Simulation summary

Task: estimate the LAK result for Li₄SnPbS₄Se₂ (Cm).
Answer: energy of formation -1.0 eV per atom

Task: estimate the MS-PBEl result for Cu₄Co₂SiGeO₁₀ (Cm) (remark: doubtful: it includes the strain energy of another functional's geometry).
Answer: energy of formation -1.1 eV per atom

Q: What does HSE give for ZnSnSb2 (I-42d)?
A: The energy of formation is -0.1 eV per atom.

Q: What does HSE give for CsHBr₂ (I4/mcm)?
A: The energy of formation is -1.2 eV per atom.

Q: What does GGA-PBEsol give for Sc4ZrZn (P4/mmm)?
A: The energy of formation is -0.1 eV per atom.

Q: What does vdW-DF2 give for CaMgHg₂Zn₃S₇ (Cm) (remark: doubtful: it includes the strain energy of another functional's geometry)?
A: The energy of formation is -0.9 eV per atom.

Q: What does optB88-vdW give for MgGa₂Te₄ (R-3m) (remark: doubtful: it includes the strain energy of another functional's geometry)?
A: The energy of formation is -0.5 eV per atom.

Task: estimate the GGA-PBEsol result for Mg₂HgSe₃ (Cc).
Answer: energy of formation -0.9 eV per atom